Computed values

When the ($\mathrm{v_{C}}$–$\mathrm{v_{C}}$) defect complex in 3C-SiC (3C polytype, charge +1, spin 1/2, about Cs symmetry, nucleus: Si with 3 C at 1.87 to 1.91 Å and 1 Si at 2.63 Å, with the most spin, mean of 2 alike) is calculated with PBEsol on HSE06 geometries, the net unpaired spin inside the atomic Voronoi polyhedron is 0.169 electrons.
We ran r2SCAN on the ($\mathrm{Y_{Al}}$–$\mathrm{H_{i}}$) defect complex in AlN (global-minimum configuration found for each charge state) (remark: not checked against measurements) and found that its relaxation volume ΔV$_{rel}$ of the -1 charge state, Fermi energy at the valence band edge is 16.3 Å³, its relaxation volume of the defect with charge -1, electron chemical potential at the CBM is 9.6 Å³, its slope of defect formation energy vs. (001) biaxial tensile strain, charge state -1, Fermi level at VBM is -434 meV/%, its lowest slope of formation energy vs. tensile strain among defect orientations, uniaxial stress along [100], charge -1, Fermi level at the valence band maximum is -176 meV/% and its max. dE_f/dε over orientations (uniaxial stress ∥ [100], tensile ε > 0, q = -1, E$_F$ = E$_{VBM}$) is -114 meV/%.
We ran ωB97M-V/C-PCM//B3LYP-D4 on the aqueous cleavage of the Si-O bond of Si(OH)2-O in the ring Si(OH)2O(Si(OH)2O)3 (a cluster model of SiO2) by acid hydrolysis with H3O⁺ (with 3 extra explicit water molecules and 1 M etchant, via an associative route other than the lowest route identified) (remark: this method missed its lab check; probably too high, as the hydronium must stay beside the bond) and found that its maximum Gibbs energy rise from the reactants or any minimum to a later transition state at 25 °C is 86.1 kJ mol⁻¹.
We ran transition-state theory on PBEsol with r2SCAN+rVV10's prefactor on a lone Mo atom adsorbed on Cu(110) with both in-plane lattice constants expanded by 1.5% (remark: not checked against measurements; the adatom is metastable, as it's lower once it enters or rearranges the surface) and found that its hop frequency per pathway in the easiest direction at 25 °C is 1.1e+09 s⁻¹, its hop frequency per pathway in the easiest direction at 100 °C is 4.8e+09 s⁻¹, its hop frequency per pathway in the easiest direction at 250 °C is 2.5e+10 s⁻¹ and its hop frequency per pathway in the easiest direction at 400 °C is 6.3e+10 s⁻¹.
When normal Hf-O bond near the interface of a-HfO$_2$ on a-InGa$_3$Zn$_2$O$_8$ (1.7 Å into the amorphous HfO2 from interface 1, total charge 0, reaction: Hf-O + H2 → Hf-H + H-O) is calculated with r2SCAN (remark: one path at one site in one model; not checked against measurements), the IS energy referenced to the separated reactants, neutral site and gas-phase H$_2$ is 0.35 eV, the ΔE$_{TS}$ vs. neutral site + H$_2$(g) is 1.66 eV and the energy of the final state with respect to the neutral site plus free H$_2$ is 1.01 eV.
We ran DD-r2SCAN on Pd on In's site in bixbyite In2O3 (space group Ia-3) (in its lowest form at each charge) (remark: not checked against measurements) and found that its (+/0) CTL above the VBM is 2.65 eV, its pressure derivative of the (+1/0) level position above the valence-band maximum is 19 meV/GPa and its d(E$_C$ − E$_T$)/dp, +1/0 level is 17 meV/GPa.
When polar orthorhombic (Pca21) Hf0.5Zr0.5O2 with Gd on 6.25% of the cation sites and compensating vacancies on 1.56% of the O sites ((001) film at 0% biaxial strain, one quasi-random Hf15Zr15Gd2O63 cell, single domain, axis 1 the long one and 3 along the polarization as counted from fluorite) is calculated with r2SCAN+rVV10 (remark: not checked against measurements), the d$_{33}$,f along the film normal is -4.12 pm/V.
We ran LAK on r2SCAN geometries on Si3Ge (P-4m2) with In on 1.04% of the Si sites (3.8×10²⁰ cm⁻³) (ordered alloy, periodic array of neutral dopants, site beside 2 Si and 2 Ge, at the undoped r2SCAN lattice, site symmetry mm2, no spin-orbit coupling) (remark: not checked against measurements; another form is close in energy, and other methods may prefer it) and found that its valence band maximum minus Fermi energy for the pristine crystal with an equal number of holes in the rigid-band picture is 0.182 eV and its N(E$_F$) of the undoped host with rigid bands at the same hole concentration is 3.4e+21 per eV per cm³.
When C adatom defect on a suspended 1T-PtSe$_2$ monolayer is calculated with r2SCAN+rVV10, the stable charge state at midgap Fermi level is 0.00 e.
We ran HSE06 (partly with r2SCAN force constants) + T-matrix and Boltzmann transport on O on Si's site in diamond cubic Si (space group Fd-3m) (charge -1, 1 unpaired electron, O relaxed off the site, like an interstitial beside a vacancy, no free-carrier scattering, 1e20 defects/cm³) (remark: the same calculation in r2SCAN missed its lab check on dopants that give free carriers; leaves out scattering by the defect's spin or reorientation; from a small supercell, whose images affect the defect strongly) and found that its avg. phonon-defect scattering rate (ΔIFC only, f = 1 THz) is 0.40 ns⁻¹, its avg. phonon-defect scattering rate (ΔIFC only, f = 1.5 THz) is 2.6 ns⁻¹, its avg. phonon-defect scattering rate (ΔIFC only, f = 2 THz) is 15 ns⁻¹, its avg. phonon-defect scattering rate (ΔIFC only, f = 3 THz) is 230 ns⁻¹, its avg. phonon-defect scattering rate (ΔIFC only, f = 4 THz) is 160 ns⁻¹ and its avg. phonon-defect scattering rate (ΔIFC only, f = 6 THz) is 170 ns⁻¹.
We ran r2SCAN on monoclinic ZrO$_2$, space group P21/c, with Lu on 3.12% and Ta on 3.12% of cation sites (fully relaxed Zr$_{30}$LuTaO$_{64}$ supercell, one special quasi-random structure) and found that its ε$_r$^S (static, mean) is 20.2, its lowest principal static κ at fixed strain is 16.5, its intermediate principal static κ at fixed strain is 21.2 and its highest principal static relative permittivity at constant strain is 22.9.
We ran HSE06 (partly with r2SCAN force constants) + T-matrix and Boltzmann transport on the point defect $\mathrm{Zr_{C}}$ in diamond (C) (zero net charge) (remark: the same calculation in r2SCAN missed its lab check; rough, as it's largely extrapolated to long waves; from a small supercell, whose images affect the defect strongly) and found that its lattice thermal conductivity at 300 K for a defect concentration of 1 × 10²¹ cm⁻³ is 131 W/(m·K).
When a Si atom (bonded to 4 Cl) of intact adsorbed SiCl4 on (2×2)-O_hcp/Ru(0001) at θ_O = 0.25 (θ = 0.99 nm⁻²) is calculated with r2SCAN ΔSCF on r2SCAN+rVV10 geometries (remark: not checked against measurements; at best metastable, as a reacted form is lower), the Si 2p3/2 BE shift from Si with 4 bonded Cl neighbors in SiCl$_4$ vapor (WF of the adsorbate-free surface added) is -1.56 eV, the initial-state Si 2p3/2 binding energy shift (vs. Si bound to 4 Cl in gaseous SiCl$_4$, work function of the adsorbate-free surface added) is 0.74 eV and the Si 2p3/2 binding-energy shift due to final-state effects, relative to silicon bonded to 4 chlorine atoms in gaseous SiCl$_4$, after adding the work function of the surface without adsorbates is -2.30 eV.
When an In atom (bonded to 7 O; 2.78 Å from the defect) at interstitial H (charge +1; as a hydroxyl; nearest metals In at 2.6 Å, In at 2.7 Å, In at 2.8 Å, Ga at 2.8 Å and Zn at 2.9 Å) in amorphous InGaZnO4 (cooled at 270 K/ps) is calculated with LAK on r2SCAN geometries (remark: such values missed their lab check, which had only other elements; a learned potential made the glass; includes a lasting rearrangement of the glass), the quadrupole coupling constant C_Q of ¹¹⁵In is -123 MHz.
We ran r2SCAN on an O atom (bonded to 3 In and 1 Zn; to 2 In and 1 Zn without the defect; 2.52 Å from the defect) at an O vacancy holding one H (charge -1; as H on metal; the missing O was bonded to 3 In and 1 Zn; nearest metals In at 2.0 Å, In at 2.1 Å, Zn at 2.3 Å, In at 2.5 Å and Zn at 3.3 Å) in a-In–Ga–Zn–O with cation ratio In:Ga:Zn = 2:1:1 (remark: such values missed their lab check; a learned potential made the glass; it may ionize in a larger cell; metals trap two of the electrons, and in HSE06 such forms are almost never as stable as charge +1; includes a lasting rearrangement of the glass) and found that its ¹⁷O quadrupole coupling C_Q (eQV_zz/h) is -2.11 MHz and its EFG asymmetry parameter η is 0.37.
When polar orthorhombic (Pca21) HfO$_2$ with Al on 6.25% of the cation sites and compensating vacancies on 1.56% of the O sites (biaxially strained (+1%) (111) film, single Hf$_{30}$Al$_2$O$_{63}$ SQS, coherent polarization reversal through the tetragonal structure) is calculated with LDA (remark: the same calculation in r2SCAN+rVV10 missed its lab check; the tetragonal structure is distorted; real films switch at far lower fields), the intrinsic E$_c$ from the steepest slope of the path (forward) is 12.1 MV/cm and the E$_c$ (intrinsic, max. path slope, backward) is 7.8 MV/cm.
We ran rev-vdW-DF2 on an overlayer of CHC on Si-terminated Mo$_3$Si(110) (periodic surface cell of 1.35 square nanometres) (remark: the surface itself rearranges) and found that its φ (coverage 11.8 nm⁻²) is 3.38 eV and its Δq$_{Bader}$ per adsorbate (mean, negative for electron gain) at 11.8 nm⁻² is -1.61 e.
When an isolated pair of neutral Br and Cd atoms (lowest electronic state found, spin-unrestricted) is calculated with scalar-relativistic r2SCAN, the N$_α$ − N$_β$ at R = 0.3 Å is 1, the N$_α$ − N$_β$ at R = 0.35 Å is 1, the N$_α$ − N$_β$ at R = 0.6 Å is 1, the N$_α$ − N$_β$ at R = 0.7 Å is 1, the N$_α$ − N$_β$ at R = 0.8 Å is 1 and the N$_α$ − N$_β$ at R = 0.9 Å is 1.
We ran r2SCAN on an In atom (neighbours O at 2.09, 2.12, 2.17 and 2.44 Å; nearest metal Ga at 2.96 Å; 4.09 Å from the defect) with the most spin in its sphere at an O vacancy holding one H (charge 0; as H on metal; the missing O was bonded to 3 Ga; nearest metals Ga at 1.8 Å, Ga at 1.9 Å, Ga at 2.2 Å, Ga at 3.3 Å and In at 3.9 Å) in amorphous oxide of In and Ga in the atomic ratio 1:5 (remark: not checked against measurements; a learned potential made the glass; the structure isn't a minimum in HSE06; this method's Ga and In couplings were 30 to 70% too small in two measured radicals; the isotropic part lacks core polarization; this form is never the stable one in HSE06) and found that its Fermi contact term for ¹¹⁵In is 5469 MHz, its ¹¹⁵In hyperfine interaction along the principal axis of weakest coupling is 5380 MHz, its ¹¹⁵In HFCC (intermediate-magnitude principal component) is 5387 MHz and its principal ¹¹⁵In hyperfine coupling constant of greatest magnitude is 5639 MHz.
When scandium-doped wurtzite GaN (16.7% of cation sites) ((0001)-oriented film at +2% epitaxial strain, biaxial, one Ga$_{40}$Sc$_8$N$_{48}$ special quasirandom structure, uniform switching through the hexagonal layered (h-BN-type) phase) is calculated with HSE06 on r2SCAN+rVV10 geometries (remark: not checked against measurements), the ferroelectric switching energy barrier is 355.8 meV per formula unit.
When the ligand transfer F* + SiCl4 → Cl* + SiFCl3, which hands Cl to a top Hf atom (originally bonded to 5 F and 3 O) on surface-fluorinated monoclinic HfO$_2$(-111) (F coverage: 18.3 atoms/nm²) (in-plane supercell area: 1.31 nm2) is calculated with rev-vdW-DF2//r2SCAN+rVV10 (remark: not checked against measurements; the starting site has a lower form; the surface is metastable, as it has a lower form), the reactant adsorption energy before reaction (negative means binding) is -0.35 eV, the E(adsorbed products) − E(separated reactants) is 0.08 eV and the energy of the separated products relative to the separated reactants, in the most stable surface configuration found is -0.07 eV.
We ran optB88-vdW//rev-vdW-DF2 on scission of surface-bound CH$_3$N(C)CH$_2$CCH into surface-bound CH$_3$N(C)CH$_2$C and CH on Ni(111) (remark: the same calculation in rev-vdW-DF2 missed its lab check) and found that its barrier height from the adsorbed reactant to the transition state is 1.18 eV.
When the surface step with line direction [1-10] on the (110) plane of WSi$_2$ (C11b structure, unreconstructed, one layer high, from the vicinal (1 1 -1) surface with terraces 7.8 Å wide, lowest-energy edge termination in PBEsol at midway chemical potentials, whose least coordinated atom is Si with 5 neighbours, with 1 more Si atom per period than the crystal and its terraces would have, mean over the Si atoms with 8 neighbours within 3.13 Å) is calculated with PBEsol, the outward displacement from the bulk position normal to the vicinal surface is 0.04 Å and the mean bond strain with respect to the bulk crystal is 0.2 %.
When tetragonal (P42/nmc) ZrO2 with uncompensated vacancies on 3.12% of the O sites (clamped to the polar phase's (111) plane at +2% biaxial strain, in its own lowest orientation, Zr32O62 cell) is calculated with PBEsol (remark: the same calculation in r2SCAN+rVV10 missed its lab check; the tetragonal cell is distorted, and is tetragonal only on average; functionals disagree widely; the atoms moved further after the cell was relaxed, which leaves some stress), the ε$_r$^S (static, mean) is 41.2, the static permittivity normal to the film at fixed strain, with its fourfold axis at about 55° to the film's normal is 30.8, the lowest principal static κ at fixed strain is 20.0, the intermediate principal static κ at fixed strain is 38.3 and the highest principal static relative permittivity at constant strain is 65.3.
We ran CCSD(T)//PBE0-D3(BJ) on the gas-phase reaction RhF2 → RhF + F (remark: not checked against measurements; spin-orbit coupling is treated only roughly; the program warned about an electronic state) and found that its BDE_298 is 411.0 kJ mol⁻¹.
When an N atom (in C6H20N4Ta; bonded to 2 H and Ta; accepting an H bond from N) of the adsorbed product of the step N-Ta(NMe2)4* + NH3 → N-Ta(NH2)(NMe2)3* + HNMe2 (earlier: Ta(NMe2)5 binds at N-H and loses NMe2 as HNMe2) on NH$_2$/NH-terminated β-Si$_3$N$_4$(0001) with 6.0 NH$_2$ nm⁻² and 6.0 NH nm⁻² (θ = 0.67 nm⁻²) is calculated with PBEsol ΔSCF on r2SCAN+rVV10 geometries (remark: not checked against measurements; the product may have lower forms), the N 1s CLS relative to N coordinated to 3 H in an isolated NH$_3$ molecule is -3.59 eV.
When the gas-phase dissociative electron attachment e⁻ + Zr(MeCp)(OMe) → Zr(OMe) + MeCp⁻ is calculated with ωB97M-V//ωB97X-D3(BJ) (remark: not checked against measurements), the minimum energy thermochemically required for the reaction at 0 K is 2.74 eV.
When H$_2$ as a molecular interstitial in an amorphous oxide with cation composition In:Zn = 1:1 (E$_F$ = E$_{CBM}$, with respect to H$_2$(g)) is calculated with r2SCAN (remark: a learned potential made the glass; not checked against measurements), the intact-H$_2$ formation energy standard deviation (over sites next to voids, defect charge 0) is 0.10 eV.
When dissociative electron attachment to gas-phase PbS producing Pb⁻ and S is calculated with B2GP-PLYP-D3(BJ)//ωB97X-D3(BJ) (remark: not checked against measurements), the minimum energy thermochemically required for the reaction at 0 K is 3.44 eV.
We ran r2SCAN on [100](010) slip in orthorhombic Ag$_3$Sn (space group Pmmn) (slip between neighbouring atomic layers 2.40 Å apart, cell setting with b < c < a) (remark: not checked against measurements) and found that its unstable stacking-fault energy, relaxed only along the normal is 391 mJ/m², its fractional slip displacement at the energy maximum, relaxed only along the plane normal is 0.27 and its peak restoring shear stress from the GSFE curve, normal-only relaxation is 3.87 GPa.
We ran LDA on a rutile TiO$_2$ supercell (12 formula units) containing 1 oxygen vacancy and 2 Bi substituting for Ti (lowest-energy configuration in the search, zero-stress geometry, symmetry P1, a ≤ b along the parent rutile axes) (remark: not checked against measurements; the rutile cell is partly reconstructed; the rutile cell can't hold a distortion that may lower it) and found that its a-axis length is 4.542 Å, its b lattice parameter is 4.623 Å, its lattice parameter c is 3.116 Å, its V/f.u. is 32.51 Å³ and its maximum deviation of the cell angles from 90° is 4.3 °.
We ran LDA on Ca-doped BaZrO$_3$ perovskite (2 Ca replacing Ba per 8 f.u.) (one quasi-random cell, stress-free, space group Pmm2) (remark: not checked against measurements) and found that its calculated E$_g$ is 3.41 eV.